Task: estimate the r²SCAN result for intermetallic Ni₃Rh₄ (Cm, #8) (remark: metallic, and in good metals electrons carry most of the heat).
Answer: B/G 2.02, speed of sound (longitudinal) 5.88 km/s, transverse acoustic velocity 3.21 km/s, mean sound speed 3.58 km/s, Debye temperature θD 458 K and minimum lattice thermal conductivity 1.3 W/mK

Task: estimate the r2SCAN + SOC result for Zn₂In₂O₅ (zinc indium oxide) (P6₃/mmc, #194).
Answer: spin splitting ΔEVB 0.00 meV, linear spin-splitting coefficient for holes 0.00 eV Å, SOC-induced conduction-band spin splitting 0.00 meV and linear spin-splitting coefficient of the conduction band 0.00 eV Å